First-principles data

Q: What does RPBE give for Hf₂N₂S (space group #194) (under biaxial strain of -4.5% in the (0001) plane)?
A: The hole mass (harmonic mean over directions) is 0.432 m_e.

Q: What does PBE+D3(BJ) give for ordered Sn₀.₅Ge₀.₅S₂ (space group #10) (+6.75% shear, axes [010] and [001]) (remark: doubtful)?
A: The hole mass (harmonic mean over directions) is 0.725 m_e.

Q: What does r²SCAN+rVV10 give for ordered W₀.₂₅Mo₀.₇₅Te₂ (space group #44) (+2% biaxial strain in (010), no Poisson relaxation)?
A: The hole mass (harmonic mean over directions) is 1.200 m_e.

Q: What does GGA-PBE give for Mg2SSe (space group P4/mmm) (+0.75% uniaxial strain along [110])?
A: The hole mass (harmonic mean over directions) is 0.405 m_e, the energy relative to the unstrained cell is 0.401 meV/atom and the uniaxial stress, positive in tension is 0.848 GPa.

Q: What does r²SCAN give for delafossite copper tantalum nitride (space group #166) (under biaxial strain of -1.6% in the (10-10) plane)?
A: The hole mass (harmonic mean over directions) is 0.329 m_e, the energy relative to the unstrained cell is 10.94 meV/atom and the mean in-plane stress, positive in tension is -8.726 GPa.

Task: estimate the r²SCAN result for Ge₂ZrHfO₆ (space group #25) (remark: doubtful).
Answer: hole mass (harmonic mean over directions) 0.744 m_e

Q: What does GGA-PBEsol give for beta-silicon nitride (under biaxial strain of -1.5% in the (10-10) plane)?
A: The hole mass (harmonic mean over directions) is 1.034 m_e, the energy relative to the unstrained cell is 7.242 meV/atom and the mean in-plane stress, positive in tension is -7.352 GPa.

Task: estimate the GGA-PBEsol result for ScPb₂TaO₆ (space group #25) (remark: doubtful).
Answer: hole mass (harmonic mean over directions) 0.552 m_e